First-principles data

Within r2SCAN meta-GGA, cubic Ni₂₃Ca₆ (space group Fm3̄m) is found to have an E_form of -0.04 eV atom⁻¹.
Within r2SCAN meta-GGA, trigonal IrPdLiF₆ (space group P3̄1c) is found to have an E_form of -1.89 eV atom⁻¹.
Within r2SCAN meta-GGA, rhombohedral V₆Ti₅Li₄S₂₄ (space group R3̄) is found to have an E_form of -1.26 eV atom⁻¹.
Within r2SCAN meta-GGA, trigonal Sn₂Ag₂Mg (space group P3̄m1) is found to have an E_form of 0.03 eV atom⁻¹.
Mn4NBr5 (space group P31m) was studied in r²SCAN+U+rVV10, where its E_form equals -0.96 eV atom⁻¹.
tetragonal In₅CoNa (space group P4/mmm) was studied in r2SCAN meta-GGA, where its E_form equals -0.06 eV atom⁻¹.
hexagonal AlTi₆Ge (space group P6̄m2) was studied in r2SCAN meta-GGA, where its E_form equals -0.36 eV atom⁻¹.
Within r²SCAN+rVV10, tetragonal TlBC₄N₄ (space group I4₁/a) is found to have an E_form of 0.21 eV atom⁻¹.
Within r²SCAN+rVV10, trigonal NiMgI₂ (space group P3m1) is found to have an E_form of -0.48 eV atom⁻¹.
BaMg3Te4 (space group Ama2) was studied in r²SCAN+rVV10, where its E_form equals -1.24 eV atom⁻¹.
Within GGA-PBE, OsAlSi (space group P213) (no spin) is found to have an E_form of 0.19 eV atom⁻¹.
Within r2SCAN meta-GGA, hexagonal Rh₃Ru₃Na₂B₄ (space group P6/mmm) is found to have an E_form of -0.20 eV atom⁻¹.